The etch step (*N)3Si(NH2) + HF(g) + HF(g) → (*N)3SiF + HF(g) + NH3(g) (HF replacing NH2, with a second HF as the proton's relay) on β-Si3N4(10-10) with 4.5 × 10¹⁴ NH2/cm² and 4.5 × 10¹⁴ NH/cm² (1.32 nm² cell) was studied in r2SCAN+rVV10 (remark: this method missed its lab check on barriers; a higher saddle may lie on the way; the saddle covers only a later part of the step; the saddle covers only part of the step), where its energy barrier from the adsorbed reactants to the transition state equals 1.06 eV, its E(TS) − E(separated reactants) equals -0.92 eV and its backward barrier from the surface-bound products equals 1.05 eV.

Within r2SCAN+rVV10 with HSE06 band edges, a Nb_Zn center in ordered Mg0.5Zn0.5Se (space group P-4m2) (an ordered alloy) (remark: a charge may not be stable) is found to have a maximum stable charge state, q_max of 3 e.

Within rev-vdW-DF2, an ordered monolayer of the thiol C4H10S (R-SH → RS* + ½ H2, R = butyl) on clean NiAl(110) surface (3.46 molecules per nm², 2 per cell) (remark: not checked against measurements) is found to have a reaction energy per molecule relative to the uncoated surface and gas-phase molecules (negative = favorable) of -1.39 eV, an area-normalised energy of reaction between the uncoated substrate and the vapour (negative when exothermic) of -4.8 eV/nm² and a substrate work function before coating of 4.89 eV.

Within LC-ωPBE-D3(BJ)/SMD//B3LYP-D4, the aqueous cleavage of the Y-O bond of YCl2(H2O)-OY(OH)2(H2O) (a cluster model of Y2O3) by HF (3 further explicit waters, etchant at 1 mol/L, a path on which the metal first binds the new group) (remark: this method missed its lab check; the change with temperature is unreliable; another path, with a much lower barrier, may be taken instead; the metal has fewer neighbors than in many solids, so may react far more easily than its film; the metal may hold too few waters; ωB97M-V's barriers on metals are below measured ones; forms with a further bridge, which can be much lower, were left out) is found to have a log10 of the per-bond transition state theory rate in s⁻¹ at 80 °C in 1 M etchant of 5.3.